First-principles data

hcp Ti(0001) / Al-terminated θ-CuAl2(110) junction, bottom layer first, 3 lower to 1 upper surface cells, strain at most 3%, close-packed rows parallel by PBEsol + Landauer transport (remark: the same calculation in r2SCAN missed its lab check on sharp joins of pure metals; an idealized interface; a layer is distorted or partly rebuilt; may not be converged; its magnetic state is unsure) -> specific resistance 5.82 fΩ m², Landauer conductance per area 0.1423 ×10¹⁵ S/m²
asymmetric [111] tilt grain boundary in fcc Ir with misorientation angle 25.9° and boundary planes (-9 16 -7)/(-1 1 0) by PBEsol + spin-orbit coupling + Landauer transport (remark: the same calculation in r2SCAN missed its lab check) -> specific resistance 0.655 fΩ m², mean electron reflection probability (incident from the (-9 16 -7) grain) 55.2 %, mean electron reflection probability (incident from the (-1 1 0) grain) 56.1 %, Landauer conductance per area 0.8490 ×10¹⁵ S/m²
fcc Rh(111)/bcc Nb(110)/fcc Rh(111) sandwich with 4 atomic layers of Nb, layers given from bottom to top, coincidence supercell of 11:9:11 surface cells, strain ≤ 0.4%, close-packed directions rotated by 5° then 5° from one crystal to the next, both leads in the same orientation by r2SCAN + Landauer transport (remark: this method missed its lab check on sharp joins of pure metals; an idealized interface; it has moments that may be an artifact) -> specific resistance 1.42 fΩ m², mean electron reflection probability 75.7 %, Landauer conductance per area 0.5345 ×10¹⁵ S/m²
(60-61) boundary between twin-related grains of WC-type TaN by PBEsol + Landauer transport (remark: the same calculation in r2SCAN missed its lab check on pure metals' clean boundaries; a lower structure may exist; sensitive to the cell, as the crystal has few channels) -> specific resistance 214 fΩ m², mean electron reflection probability 90.6 %, Landauer conductance per area 0.004227 ×10¹⁵ S/m²